Computed values

## Co2NiCu2 (R3m), -1% biaxial strain in the (0001) plane
DFT (PBEsol) results
strain component in the direction normal to (0001): 0.609 %